Calculations on ScFe2CP (space group Cmcm) with r2SCAN yield a mean atomic volume of 12.1 Å³/atom.